We ran r2SCAN shifted to the HSE06 gap on Cs3F6Ir (space group C2/m, monoclinic) and found that its long-wavelength index of refraction is 1.56, its optical dielectric constant is 2.43, its n(589 nm) is 1.57, its static electronic birefringence is 0.004, its birefringence value (Δn) at λ = 589 nm is 0.004 and its Vd is 71.
We ran r²SCAN on MnPt6W (space group P4/mmm, tetragonal) and found that its Fermi-level DOS projected onto W 5d orbitals (per eV per W atom) is 1.38, its Fermi-level DOS projected onto Mn 3d orbitals (per eV per Mn atom) is 0.036 and its Fermi-level DOS projected onto Pt 5d orbitals (per eV per Pt atom) is 0.41.